DFT results

At the r2SCAN level, Lu2TiTa2Si4 (space group Pnma) shows an average volume per atom of 17.1 Å³ per atom.